Simulation summary

## CuAuRb2Te2, (100)-cut slab, slab thickness of about 8 Å, surface indexed in the ordered cell
HISS results
ionization potential: 4.39 eV

## SnHgS(010) surface [#11], d_slab = 11.9 Å
GGA-PBEsol results
ionization potential: 4.27 eV

## rubidium silanide(010) surface [#11], d_slab = 13.4 Å
TASK results
ionization potential: 3.94 eV

## AgNiO2, (100) film, about 10 Å thick (on the ordered crystal's own axes), with S for the outermost O
r²SCAN results
remark: doubtful
ionization potential: 5.28 eV

## vanadium ditelluride [#160], nanosheet, 1L nanosheet
r2SCAN+D3(BJ) results
ionization potential: 5.28 eV

## MnGe4Se5, (100) film, about 9 Å thick
GGA-PBEsol results
ionization potential: 4.13 eV

## HgBeS2(110) surface [#122], d_slab = 7.7 Å
r2SCAN+D3(BJ) results
ionization potential: 6.35 eV

## AlGaS3(010) surface [#62], d_slab = 5.3 Å
vdW-DF2 results
ionization potential: 6.69 eV

## Ta4Co2PdSe12, neutral Se-site vacancy (site 6 of 6) in a sheet, 38-atom simulation cell
HSE results
ionization potential: 5.52 eV

## GaZnCuSe3(010) surface [#8], d_slab = 5.9 Å
r²SCAN results
ionization potential: 5.27 eV

## Nb2ScO6(010) surface [#14], d_slab = 9.5 Å
MS-PBEl results
ionization potential: 4.50 eV

## ZnCsI3(001) surface [#12], d_slab = 12.3 Å
HSEsol results
ionization potential: 6.52 eV